DFT results

1. rhombohedral MnFe2Ni2 in R-3m, no. 166, (0001) surface plane, 8.0 Å film: BEEF-vdW (remark: doubtful: it includes the strain energy of another functional's geometry) surface energy per unit area 2.19 J m⁻²